First-principles data

compound	system	theory	remark	result
interstitial oxygen close to the interface of m-ZrO2(001) with amorphous SiO2	3.6 Å into the monoclinic ZrO2 from interface 1, bonded to 1 O + 3 Zr at charge +2, bonded to 3 Zr at charge -2	HSE06	one site in one model; its depth differs with its charge; this method missed its lab check	isotropic part of the 17O hyperfine tensor at the atom with the largest spin, charge state +1 -51.8 MHz
O interstitial near the interface of noncrystalline SiO2 on noncrystalline InGaZnO4 (model 2)	6.3 Å into the amorphous InGaZnO4 from interface 2, bonded to 1 Ga + 1 In + 1 Zn at charge +2, bonded to 1 Ga + 1 In + 1 Zn at charge -2	HSE06	one site in one model; this method missed its lab check	isotropic part of the 17O hyperfine tensor at the atom with the largest spin, charge state +1 -51.5 MHz
substitutional Y on an Hf site near the amorphous HfO2/amorphous InGaZn4O7 interface	distance to interface 1 = 0.7 Å, in a-HfO2, O coordination number 5	HSE06	one site in one model; this method missed its lab check	isotropic part of the 17O hyperfine tensor at the atom with the largest spin, charge state 0 -45.0 MHz